First-principles data

transition-state theory on r²SCAN+rVV10 run on clean Si(001)-2x1, reaction SnH4(g) → SnH3* + H* (dissociative adsorption) at neighbouring atoms of two dimers in one row (bare Ge and bare Ge), lateral cell area of 2.36 nm² (remark: this method missed its lab check on barriers; a barrierless path may exist; a state with two lone dangling bonds may have a lower, spin-polarized form) finished: base-10 logarithm of the per-site rate (s⁻¹, per free site) of barrier crossing from the gas at 1 Torr and 600 °C = 4.2, base-10 logarithm of the per-site rate (s⁻¹, per free site) of barrier crossing from the gas at 1 Torr and 800 °C = 3.9, base-10 logarithm of the per-site rate (s⁻¹, per free site) of barrier crossing from the gas at 1 Torr and 1000 °C = 3.8, log10 of the surface reaction rate constant in s⁻¹, starting from the adsorbed state, at 400 °C = 10.6, log10 of the surface reaction rate constant in s⁻¹, starting from the adsorbed state, at 600 °C = 10.9, log10 of the surface reaction rate constant in s⁻¹, starting from the adsorbed state, at 800 °C = 11.1
PBEsol on HSE06 geometries run on m-zirconium(IV) oxide, arsenic at the oxygen position, charge +2, spin 1/2, on the O site with 3 Zr at a mean 2.09 Å, about C1 symmetry, nucleus: O with 3 Zr at 2.10 to 2.23 Å and 1 As at 2.28 Å, 2.28 Å from the atom with the most spin (remark: this charge is never the stable one) finished: isotropic part of the ¹⁷O hyperfine tensor = -16.4 MHz, ¹⁷O anisotropic HFCC A_aniso (A∥ = A_iso + 2A_aniso) = -8.57 MHz, N↑ − N↓ in the atom's Voronoi cell = 0.059 electrons
HSE06 on r²SCAN geometries run on non-crystalline In–Ga–Zn oxide with [In]:[Ga]:[Zn] = 1:3:6, O atom (bonded to 2 Ga and 1 Zn; 3.38 Å from the defect) at interstitial H (charge -1; as a hydroxyl; nearest metals Zn at 2.4 Å, Zn at 2.5 Å, Ga at 2.8 Å, Ga at 2.9 Å and Zn at 2.9 Å) (remark: such values missed their lab check; a learned potential made the glass; it may ionize in a larger cell; metals trap two of the electrons, and in HSE06 such forms are almost never as stable as charge +1) finished: ¹⁷O quadrupole coupling constant (C_Q) = 5.80 MHz
HSE06 on r²SCAN geometries run on amorphous In-Ga-Zn oxide (In:Ga:Zn = 1:3:2), O atom (bonded to 2 Ga and 1 Zn; 3.78 Å from the defect) at an O vacancy holding one H (charge +1; as H on metal; the missing O was bonded to 3 Ga; nearest metals Ga at 1.7 Å, Ga at 1.9 Å, Ga at 2.0 Å, Zn at 3.5 Å and Zn at 3.5 Å) (remark: such values missed their lab check; a learned potential made the glass) finished: ¹⁷O quadrupole coupling constant (C_Q) = 5.80 MHz
DD-PBE0 run on an O vacancy in amorphous In-Ga-Zn oxide (In:Ga:Zn = 4:2:3), mean over sites (remark: a learned potential made the glass; not checked against measurements; in r2SCAN it would probably ionise first at most sites; a larger cell would probably lower r2SCAN's barrier at most sites) finished: Ea,min (single vacancy hop, q = 0) = 1.80 eV
GGA-PBEsol run on Σ51 (117)[1-10] symmetric tilt grain boundary in diamond-cubic Ge (remark: not checked against measurements; may not be converged; may depend on the cell's size) finished: interfacial work of separation = 1.62 J/m^2
r²SCAN on r²SCAN+rVV10 geometries run on Sc_Ga–V_N pair at the 180° (10-10) DW in wurtzite-phase GaN, zigzag-type IDB*, q = +1, defect coordinates (0.333, 0.667, 0) and (0.333, 0.667, -0.5) referred to the non-polar parent structure, defect coverage of one per 99 Å² of wall, planar wall displacement (remark: not checked against measurements; uncorrected for its images' field, which can attract the wall) finished: energy barrier for the domain wall to step through the defect in the easier direction = 3.071 eV, energy barrier for the domain wall to step through the defect in the harder direction = 3.437 eV, overall migration barrier of the domain wall past the defect in the easier direction = 3.827 eV, largest overall uphill energy for the domain wall to get past the defect, harder of the two directions = 3.864 eV
HSE run on alpha-zirconium (P63/mmc), r²SCAN geometry finished: vF (Fermi-surface average) = 5.81 ×10⁵ m/s
r²SCAN run on boron nitride (BN) (P63mc), (11-20) PSF, one half-crystal displaced by 1/2[1-101] relative to the other (remark: not checked against measurements) finished: planar fault energy = 2397 mJ/m²
CCSD(T)//ωB97X-D3(BJ) run on NHCl⁺ + Cl + 2e⁻ channel in electron ionization of gaseous NHCl2 (remark: not checked against measurements; a ground state's spin is unsure) finished: thermodynamic energy threshold E_thr at 0 K = 12.48 eV
HSE06 on r²SCAN geometries run on amorphous oxide of Ga and Zn in the atomic ratio 5:1, Ga atom (neighbours O at 1.86, 1.92, 1.92, 2.04 and 2.13 Å; nearest metal Ga at 3.01 Å; 4.83 Å from the defect) at an O vacancy holding two H (charge +1; as H2; the missing O was bonded to 3 Ga; nearest metals Ga at 1.7 Å, Ga at 2.6 Å, Ga at 2.8 Å, Ga at 2.9 Å and Ga at 3.4 Å) (remark: a learned potential made the glass; this form is never the stable one in HSE06) finished: s-orbital spin population in the atom's PAW sphere = 0.003 electrons, p-orbital spin population in the atom's PAW sphere = 0.002 electrons, d spin density integrated over the atom's PAW sphere = 0.001 electrons
RPBE//rev-vdW-DF2 run on SiClCH3 on Si-terminated CoSi2(111) (remark: the same calculation in rev-vdW-DF2 missed its lab check) finished: E_f (vs. CH4(g), SiH4(g), HCl(g), H2(g)) = -0.73 eV
HSE06 on r²SCAN geometries run on amorphous InGaZnO4 of low density (5.24 g/cm³), O atom (bonded to 3 In and 1 Zn; 3.84 Å from the defect) at interstitial H (charge -1; as H on metal; nearest metals In at 1.8 Å, In at 2.9 Å, Zn at 3.3 Å, In at 3.4 Å and Zn at 3.5 Å) (remark: such values missed their lab check; a learned potential made the glass; usually not the lowest form at this charge) finished: ¹⁷O quadrupole coupling constant (C_Q) = -2.96 MHz
r²SCAN+rVV10 run on bare Cu(111), surface Cu atom (bonded to 9 Cu, and to F of the adsorbate; 0.1 Å above the adsorbate-free surface's top heavy atom; one of 3 alike) beside intact adsorbed GeF4, coverage 1.14 per nm² (remark: at best metastable, as a reacted form is lower) finished: shortest Cu–Cu bond = 2.50 angstrom, longest Cu–Cu bond length = 2.60 angstrom, Cu–F(ads) bond length = 2.02 angstrom
HSE06 on r²SCAN+rVV10 geometries run on Zr-doped rocksalt AlN with Zr on 6.25% of cation sites and charge-compensating cation vacancies on 2.08%, no applied stress, one SQS realization with cell contents Al44Zr3N48 (remark: not checked against measurements) finished: valence band edge relative to the wurtzite VBM, with levels aligned at the anions = -0.42 eV, conduction band minimum relative to that of the wurtzite phase, anion-aligned = -0.81 eV
r²SCAN-D4//ωB97X-D3(BJ) run on the gas-phase dissociative electron attachment e⁻ + GeCl2I2 → GeCl2I⁻ + I (remark: not checked against measurements) finished: thermodynamic energy threshold E_thr at 0 K = -1.36 eV
r²SCAN+rVV10//rev-vdW-DF2 run on SiH3SiH2 adsorbed on Si-terminated TaSi2(10-12) precovered with 6.5 I per nm², 1.53 nm² cell (remark: the same calculation in rev-vdW-DF2 missed its lab check on clean surfaces; the surface itself rearranges; an adsorbed state may be short-lived; the search may have missed a lower arrangement of the layer) finished: formation energy (reference species: SiH4(g), H2(g)) = 0.69 eV, change in E_ads with respect to the pristine surface (positive = less strongly bound) = 2.25 eV
PBEsol on HSE06 geometries run on 4H-carborundum, oxygen at the carbon position adjacent to oxygen at the carbon position, 4H polytype, charge +1, spin 1/2, on the hexagonal site of C and the hexagonal site of C, about C1 symmetry, nucleus: Si with 3 C at 1.87 to 1.88 Å, with the most spin (remark: this charge is never the stable one; the isotropic part lacks core polarization) finished: ²⁹Si isotropic hyperfine coupling constant = -256 MHz, anisotropic part b of the silicon-29 hyperfine interaction (where A∥ = a + 2b) = -41.1 MHz
r²SCAN+rVV10 run on polar orthorhombic (Pca21) Hf0.5Zr0.5O2 with Sc on 6.25% of the cation sites and compensating vacancies on 1.56% of the O sites, (001) film at +2% biaxial strain, one quasi-random Hf15Zr15Sc2O63 cell, single domain, axis 1 the long one and 3 along the polarization as counted from fluorite finished: e33^clamped-ion = 0.56 C m⁻², internal-strain part of the piezoelectric stress constant e33 = -2.49 C m⁻², elastic constant C33 without internal-strain relaxation = 415 GPa
rev-vdW-DF2 run on 5-atom ruthenium cluster on the α-cristobalite SiO2(101) surface functionalized with 4.9 NH2 groups per nm², lowest-energy geometry found, no chemical reaction with the support (remark: the same calculation in r2SCAN+rVV10 missed its lab check; may include a change of the surface itself; an atom lies within the surface; includes the cost of raising sunken adatoms to the surface; the surface is metastable, as it has a lower form) finished: energy gain per atom on clustering of isolated adatoms (positive if clustering is favourable) = 1.65 eV, E_detach (one atom to an isolated adatom) = 2.86 eV
HSE run on bixbyite In2O3 (Ia-3), Ti on In's site next to interstitial O, in its lowest form at each charge (remark: not checked against measurements) finished: ΔV_rel (q = +1, EF = EV) = -0.5 Å3, relaxation volume at charge +1, Fermi level at the bottom of the conduction band = 5.4 Å3, biaxial strain coefficient of the defect formation energy ((001) plane, tensile positive), lowest value over all orientations, charge state +1, Fermi energy at the valence-band edge = -16 meV/%, (dE_f/dε_∥)_max over orientations, (001) biaxial strain, tension positive, q = +1, EF = E_VBM = 33 meV/%, strain derivative of the defect formation energy for uniaxial stress along [110] (tensile strain positive), charge state +1, EF at the VBM, minimum over defect orientations = -20 meV/%, formation energy change per unit tensile strain under [110] uniaxial stress, highest value over orientations, q = +1, EF at the valence band maximum = 20 meV/%
r²SCAN+rVV10 run on NiCp2 adsorbed on fluorinated monoclinic HfO2(-111), with 18.3 F per nm², coverage 0.76 × 10¹⁴ cm⁻², molecular state (remark: not checked against measurements; the surface is metastable, as it has a lower form; a bond of the surface opens) finished: adsorption energy (negative if bound) = -0.71 eV
ωB97M-V//ωB97X-D3(BJ) run on electron-attachment-induced cleavage of vapor-phase BH2Br into neutral BHBr and the atomic hydrogen anion (remark: not checked against measurements) finished: thermodynamic energy threshold E_thr at 0 K = 3.72 eV
rev-vdW-DF2 run on SiHCH3(ads) → SiCH3(ads) + H(ads) on Si-terminated IrSi(011) (axes b < a < c) (remark: not checked against measurements) finished: reaction energy for separately adsorbed reactants and products = 0.00 eV
GGA-PBEsol run on Ag/WC(0001) (W-terminated, clean), single adatom, unreacted on the surface (remark: the same calculation in r2SCAN+rVV10 missed its lab check) finished: adatom binding energy Eb, free-atom reference (positive = bound) = 3.02 eV
r²SCAN+rVV10//rev-vdW-DF2 run on *HCOOH → *COOH + *H over Co(0001) (remark: not checked against measurements) finished: reaction energy for separately adsorbed reactants and products = -0.53 eV
r²SCAN+rVV10 run on Ru(0001) surface with a 1/4 ML p(2×2) oxygen adlayer in hcp hollow sites, Cl atom (in ClMoO2; bonded to Mo) of reacted MoO2Cl2 (split into ClMoO2 (on O and Ru) and Cl (on Ru)), coverage = 0.99/nm2 (remark: other products may be lower) finished: r(Cl-Mo) = 2.27 angstrom, height h above the top non-H atom of the adsorbate-free slab = 3.4 angstrom
rev-vdW-DF2 run on Si-terminated NiSi2(111) with one Ni atom 3.8 Å below the surface replaced by Hf (remark: this method missed its lab check on pure metals; a whole plane shifted sideways, so it may depend on the slab's size; metastable, as a structure with a displaced host atom lies lower) finished: Hf_Ni defect formation energy (μ_Hf from solid Hf, μ_Ni from ferromagnetic bulk Ni) = 2.65 eV
PBE0-D3(BJ)//ωB97X-D3(BJ) run on electron-attachment-induced cleavage of vapor-phase MoS3 into neutral MoS2 and the atomic sulfur anion (remark: not checked against measurements) finished: thermodynamic energy threshold E_thr at 0 K = 2.07 eV
RPBE at r²SCAN's lattice run on wurtzite gallium mononitride (P63mc), arsenic at the nitrogen position adjacent to phosphorus at the nitrogen position, charge +2, C1 symmetry, local vibrational mode: the highest of 2, in a phonon gap (remark: its lab check passed, but had no case like this) finished: harm. freq. = 457 cm⁻¹
RPBE run on Ta substituting for Rh at the Σ5 (310)[001] symmetric tilt grain boundary in CsCl-type RhAl, one solute atom per 0.84 nm² (remark: not checked against measurements) finished: min E_seg vs. substitutional solute in bulk RhAl (E_seg < 0: segregation favored) = -1.79 eV
PBE0-D3(BJ)//ωB97X-D3(BJ) run on gas-phase dissociative ionization e⁻ + SbMe2(NHMe) → SbMe2 + NHMe⁺ (rearranged) + 2 e⁻ (remark: not checked against measurements) finished: thermodynamic energy threshold E_thr at 0 K = 8.48 eV